Computed values

## Zn₂Hg₂CdTe₅ in #44, (010) surface, t_film = 6.7 Å
DFT-r2SCAN results
electron affinity χ: 3.85 eV